Simulation summary

With hybrid DFT (HSE06), we obtain for a substitutional La impurity at the Hf site next to H in an interstitial position in hafnium silicate [I41/amd] (charge +1, spin 1/2, about C1 symmetry, nucleus: O with 1 Si at 1.65 Å and 1 Hf at 2.08 Å, with the most spin) (remark: the defect's images may have set the spin's place) a smallest-magnitude principal value of the ¹⁷O hyperfine tensor of 29.5 MHz, a ¹⁷O A-tensor eigenvalue of intermediate magnitude of 30.5 MHz, a ¹⁷O A-tensor eigenvalue of largest magnitude of -239 MHz and a core correction A1c to the ¹⁷O Fermi-contact hyperfine coupling of 75.7 MHz. Calculations on a substitutional Ta impurity at the Hf site next to a substitutional Y impurity at the Hf site in monoclinic hafnium oxide [P21/c] (charge +1, spin 1/2, about C1 symmetry, nucleus: O with 3 Hf at 2.06 to 2.17 Å, 2.6 Å from the atom with the most spin) with hybrid DFT (HSE06) yield a smallest-magnitude principal value of the ¹⁷O hyperfine tensor of -0.42 MHz, a ¹⁷O A-tensor eigenvalue of intermediate magnitude of -0.54 MHz, a ¹⁷O A-tensor eigenvalue of largest magnitude of -51.4 MHz and a core correction A1c to the ¹⁷O Fermi-contact hyperfine coupling of 14.4 MHz. With hybrid DFT (HSE06), we obtain for Ta in an interstitial position in α-alumina (charge 0, spin 1/2, about C1 symmetry, nucleus: O with 3 Al at 1.81 to 1.93 Å and 1 Ta at 2.18 Å, 2.18 Å from the atom with the most spin) a smallest-magnitude principal value of the ¹⁷O hyperfine tensor of 3.67 MHz, a ¹⁷O A-tensor eigenvalue of intermediate magnitude of 5.43 MHz, a ¹⁷O A-tensor eigenvalue of largest magnitude of -10.8 MHz and a core correction A1c to the ¹⁷O Fermi-contact hyperfine coupling of 2.78 MHz. Calculations on a substitutional Al impurity at the Si site next to Na in an interstitial position in low quartz (silica) (charge -1, spin 1/2, about C1 symmetry, nucleus: O with 2 Si at 1.59 to 1.78 Å and 1 Na at 2.39 Å, 1.78 Å from the atom with the most spin) with hybrid DFT (HSE06) (remark: this charge is never the stable one) yield a smallest-magnitude principal value of the ¹⁷O hyperfine tensor of -112 MHz, a ¹⁷O A-tensor eigenvalue of intermediate magnitude of -113 MHz, a ¹⁷O A-tensor eigenvalue of largest magnitude of -166 MHz and a core correction A1c to the ¹⁷O Fermi-contact hyperfine coupling of 12.3 MHz. With hybrid DFT (HSE06), we obtain for Sn on Y's site in cubic Y2O3 [Ia-3] (charge -2, spin 1/2, on the Y site with 6 O at a mean 2.28 Å, about C3 symmetry, nucleus: O with 4 Y at 2.25 to 2.29 Å, 3.83 Å from the atom with the most spin, mean of 3 alike) (remark: this charge is never the stable one) a smallest-magnitude principal value of the ¹⁷O hyperfine tensor of -8.21 MHz, a ¹⁷O A-tensor eigenvalue of intermediate magnitude of -8.44 MHz, a ¹⁷O A-tensor eigenvalue of largest magnitude of -16.2 MHz and a core correction A1c to the ¹⁷O Fermi-contact hyperfine coupling of 1.79 MHz. Calculations on W on Zr's site in monoclinic ZrO2 [P21/c] (charge 0, spin 1, about C1 symmetry, nucleus: O with 3 Zr at 2.17 to 2.28 Å and 1 W at 2.20 Å, 2.2 Å from the atom with the most spin) with hybrid DFT (HSE06) yield a smallest-magnitude principal value of the ¹⁷O hyperfine tensor of 0.08 MHz, a ¹⁷O A-tensor eigenvalue of intermediate magnitude of -1.99 MHz, a ¹⁷O A-tensor eigenvalue of largest magnitude of 4.62 MHz and a core correction A1c to the ¹⁷O Fermi-contact hyperfine coupling of 0.55 MHz. With hybrid DFT (HSE06), we obtain for a substitutional Ga impurity at the Mg site next to a substitutional Ga impurity at the Mg site in magnesium oxide [Fm-3m] (charge +1, spin 1/2, about C2v symmetry, nucleus: O with 5 Mg at 2.08 to 2.12 Å and 1 Ga at 2.16 Å, 2.16 Å from the atom with the most spin, mean of 2 alike) (remark: this charge is never the stable one) a smallest-magnitude principal value of the ¹⁷O hyperfine tensor of -113 MHz, a ¹⁷O A-tensor eigenvalue of intermediate magnitude of -113 MHz, a ¹⁷O A-tensor eigenvalue of largest magnitude of -145 MHz and a core correction A1c to the ¹⁷O Fermi-contact hyperfine coupling of 6.54 MHz. With hybrid DFT (HSE06), we obtain for a substitutional S impurity at the O site in wurtzite zinc oxide [P63mc] (charge +1, spin 1/2, about C1 symmetry, nucleus: O with 4 Zn at 1.96 to 1.98 Å, 3.24 Å from the atom with the most spin) (remark: this charge is never the stable one; not fully relaxed; probably depends on the cell's size; sensitive to the k-mesh; rough, as it's sensitive to the k-mesh) a smallest-magnitude principal value of the ¹⁷O hyperfine tensor of 3.05 MHz, a ¹⁷O A-tensor eigenvalue of intermediate magnitude of 3.18 MHz, a ¹⁷O A-tensor eigenvalue of largest magnitude of -13.7 MHz and a core correction A1c to the ¹⁷O Fermi-contact hyperfine coupling of 4.81 MHz.